W2Mo2S2Te5Se (space group Cm) | r2SCAN+D3(BJ) | electron band mass: 0.66 m_e
Ag2AuVSe4 (space group P-42m) | HSE | electron band mass: 1.51 m_e
GaSe2 (space group P-1), sheet, 2 layers | rVV10 | electron band mass: 0.30 m_e
KNaCu₂Te₂ (space group P3̄m1) | SCAN+rVV10 | electron band mass: 0.11 m_e
Mg2Zn3S3Te2 (space group R3m) | MS1 | electron band mass: 0.22 m_e
CuSe₂Cl (space group P2₁/c), free-standing 2D crystal, 1 monolayer | r2SCAN+D3(BJ) | electron band mass: 1.00 m_e
Ba3CaTe2Se2 (space group Cmmm) | HLE17 (remark: doubtful) | electron band mass: 0.49 m_e
SnAu₂F₈ (space group P1̄), free-standing 2D crystal, thickness of 2 layers | rVV10 | electron band mass: 2.99 m_e